Zr6MoAg (C2/m, #12), (100)-oriented surface, 9.3-Å-thick slab; r2SCAN; surface formation energy 1.60 J m⁻²
CdSnAsSb (Cm, #8); PET-OMat-S (machine-learned potential); B_0 37 GPa